Simulation summary

formula	symmetry	case	functional	remark	result
PbTiS2	R-3m	-	r2SCAN	the magnetic order is undecided	net magnetic moment μ 0.14 Bohr magnetons per atom
MnCoSn4	I422	-	r2SCAN	-	density 8.38 g/cm^3; E_compound − E_competing phases 126 meV/atom; cohesive energy (E_coh) 3.44 eV/atom; DOS(EF) 0.26 per eV per atom
SrBi2O4	C2/m	-	HSE06	-	calculated minimum direct energy gap 3.84 eV; calculated E_gap with SO coupling 3.58 eV
In23Se28	Cm	v_{In}^{0}	r2SCAN+rVV10	-	change in net magnetic moment per vacancy 0.00 μB
Ag2ZrTeO6	R3	-	HSE06	-	formation energy per atom -1.45 eV/atom
VFe4Co	P4/mmm	-	r2SCAN	-	volume 11.8 Å^3/atom
Ga2SiTe	I-42d	-	HSE06	-	calculated minimum direct energy gap 1.54 eV; calculated E_gap with SO coupling 1.26 eV
Ir3AsSe7	R3	-	r2SCAN+rVV10	-	net magnetic moment μ 0.00 Bohr magnetons per atom